compound & space group & system & theory & remark & result \\
\hline
Ir(CH2CHCH)(CO)3* dissociation into Ir(CO)3* and CH2CHCH* on the Al/Ir-terminated IrAl(110) surface & - & - & harmonic transition-state theory on r2SCAN+rVV10//rev-vdW-DF2 & the same calculation in rev-vdW-DF2 missed its lab check on barriers & log10 of the rate constant of the forward reaction in s⁻¹ at 200 °C 8.1; log10 of the rate constant of the forward reaction in s⁻¹ at 300 °C 8.8; log10 of the rate constant of the forward reaction in s⁻¹ at 400 °C 9.2; log10 of the reverse rate coefficient in s⁻¹ per surface site at 300 °C, for unit coverages of the reacting species 5.6 \\
HfO2(-111) (monoclinic, clean surface) & - & ordered monolayer of the phosphonic acid C6H6F9O3P (R-PO(OH)2 → RPO3H* + H*, R = 1H,1H,2H,2H-perfluorohexyl, H* on a surface anion), molecules packed at 3.44 per nm², 3 to a cell & r2SCAN+rVV10 on rev-vdW-DF2 geometries & not checked against measurements & energy of reaction per attached molecule starting from the unfunctionalised substrate and the gas (negative if downhill) -4.00 eV \\
clean Ru(0001) & - & band of the antisymmetric N-H stretch of NH2 bonded to N and Ru (one mode per cell) at the reacting site after the step N2H4 → NHNH2* + H* (N2H4 dissociates at a bond to H), in-plane cell area of 1.0 nm² & r2SCAN+rVV10 & such values missed their lab check in r2SCAN+rVV10; the product may have lower forms & band position (harmonic approximation) 3445 cm⁻¹; ν_anh (Morse estimate) 3273 cm⁻¹; harmonic vibrational frequency upon H-to-D isotopic substitution 2547 cm⁻¹ \\
diamond cubic Si & Fd-3m & Zn on Si's site next to Zn on Si's site, charge -1, spin 1/2, about C2h symmetry & PBEsol on HSE06 geometries & probably depends on the cell's size & total spin population on the Si atoms 0.90 electrons; total spin population on the Zn atoms 0.10 electrons \\
hydrogen-free a-SiOC containing 9 at.% carbon (Si42C10O64 cell) & - & reaction Si-C + H2 → Si-H + H-C of one molecule with one Si-C bond, at one 2.05 Å Si–C bond selected for a low transition-state energy, attacked Si coordinated by 2 O and 2 C, leaving C by 4 Si at 100°, 101° and 113° to that bond & r2SCAN+rVV10 & this method missed its lab check on reaction energies; the glass is a bond-switching model & reaction Gibbs energy at 25 °C and 1 bar partial pressure of each gas 0.40 eV; reaction Gibbs energy at 400 °C and 1 bar partial pressure of each gas 0.92 eV; reaction Gibbs energy at 900 °C and 1 bar partial pressure of each gas 1.64 eV \\
LaAlO3 in its perovskite form & - & (001)-oriented film under -1% biaxial strain, space group I4/mcm, pseudocubic setting with a ≤ b & PBEsol on r2SCAN+rVV10 geometries & this method missed its lab check & high-frequency dielectric constant along a 4.77; optical dielectric constant along the b axis 4.77; ε∞ (E ∥ c) 4.89 \\
P substituting for Si at the (211) twin boundary in C11b MoSi2 & - & one solute atom per 0.85 nm² & RPBE & not checked against measurements & impurity segregation energy at the most favourable site with respect to a substitutional lattice site in bulk MoSi2 (negative = exothermic) -0.41 eV \\
the gas-phase dissociative ionization e⁻ + Si(NMe2)3 → Si(NMe2)2⁺ + NMe2 + 2 e⁻ & - & - & PBE0-D3(BJ)//ωB97X-D3(BJ) & not checked against measurements & thermodynamic threshold energy at 0 K 9.38 eV \\
regular O site near the interface between amorphous InGaZnO4 and amorphous Al2O3 on top of it & - & 1.4 Å into the amorphous Al2O3 from interface 2, total charge +1, reaction: among the atoms of O-H, a step that breaks In-O, In-O, In-O, Zn-O, O-Al, O-H, Al-O and Al-O and forms In-O, In-O, In-O, O-Al, O-Al and O-H & r2SCAN + harmonic transition-state theory & one path at one site in one model; a more direct path may be much lower; may include a change elsewhere in the stack; an end point may not be fully relaxed; the products have a lower arrangement; only H's modes are counted; no tunnelling; not checked against measurements & kr,H/kr,D at 125 °C 2.6; kr,H/kr,D at 400 °C 1.9 \\
shorted PbZr0.5Ti0.5O3-based FeCAP (P4mm phase, (001) orientation) with Al(001) electrodes & - & 17 cation planes thick, ending in (Zr,Ti)O2, ordered alloy, fcc Al strained to fit the film, abrupt single-domain model, planes counted from the interface that the polarization points away from & r2SCAN+rVV10 & not checked against measurements & average Bader charge of the cations in cation plane 13 2.45 e; average Bader charge of the cations in cation plane 14 1.40 e; average Bader charge of the cations in cation plane 15 2.45 e; average Bader charge of the cations in cation plane 16 1.40 e; average Bader charge of the cations in cation plane 17 2.16 e \\
splitting of adsorbed Si2H6 into adsorbed SiH3SiH2 and one hydrogen adatom on the silicon-terminated (210) face of TiSi (axis lengths b < c < a) & - & - & harmonic transition-state theory on optB88-vdW//rev-vdW-DF2 & the same calculation in rev-vdW-DF2 missed its lab check on barriers; the barrier may be far too high, as the path may not begin at the reactant's lowest pose & log10 of the reverse rate coefficient in s⁻¹ per surface site at 300 °C, for unit coverages of the reacting species 8.0; reactive sticking coefficient at 300 °C (log10) 0.0 \\
the reaction AlClF2* → AlF2* + Cl* on Al/Rh-terminated RhAl(110) & - & - & rev-vdW-DF2 & this method missed its lab check & reaction barrier measured from the adsorbed reactant 0.21 eV; transition-state energy relative to the gas-phase reactant -1.82 eV \\